formula, space group, case, functional, remark, result
MnCu2Ga, Fm-3m, -, HSE, -, electronic DOS in a window of about ±0.2 eV centered on the Fermi energy 0.253 states/eV per atom; spin polarisation of the electronic states near the Fermi level -14.64 %; arithmetic mean of the Voigt and Reuss shear moduli 36.94 GPa; Young's modulus (Voigt–Reuss–Hill average) 99.19 GPa; C11 116.3 GPa; C12 99.23 GPa
VWRhPt, Pmmm, +1.5% shear strain between [100] and [001], GGA-PBEsol, without LO-TO splitting, top zone-centre optical mode 246 1/cm
Cd2HgO3, R-3m, -, GGA-PBEsol, -, bulk modulus B 110 GPa
MgS2Se2Zn3, #160, -, r2SCAN+rVV10, -, theoretical energy band gap 2.2 eV
fluorite-type Al2Au, -, under biaxial strain of -1.2% in the (001) plane, HSE, -, electronic DOS in a window of about ±0.2 eV centered on the Fermi energy 0.263 states/eV per atom; average vF 12.32 10⁵ m/s; strain energy Es 1.069 meV/atom; mean in-plane stress σ∥ (positive = tensile) -1.079 GPa
Al4Ge3InLa2, #38, -, r²SCAN, -, ΔHf -0.4 eV/atom
MnCo2Sn3, Cmmm, -, GGA-PBEsol, -, wavenumber of the lowest-lying optical phonon at the Brillouin zone centre (negative if imaginary) 86.90 1/cm
Mn3Nb2Ti, #123, -0.5% strain applied along the [100] axis, r²SCAN, without LO-TO splitting, top zone-centre optical mode 311 1/cm
NPtTi2, #166, using the Ti2RhN cell parameters, r²SCAN, doubtful, Drude plasma energy ħω_p along the c axis 2.243 eV
In2PdPt, #225, -, HSE, -, C44 57.79 GPa; Poisson's ratio (Hill) 0.387
γ′-Ni3Al, Pm-3m, -1% uniaxial strain along [001], HSE, -, V/N 11 Å³ per atom
CuMoNbTi, #216, under biaxial strain of +1% in the (001) plane, HSEsol, -, V/N 15 Å³ per atom